crystal; symmetry; functional; lattice parameter a [Å]; unit-cell edge length b [Å]; mass per unit volume [g/cm3]; avg. NN distance r_NN [Å]
Ba2Mn4PbGe3; Amm2; PBEsol; 5.870; 5.857; 7.197; 2.622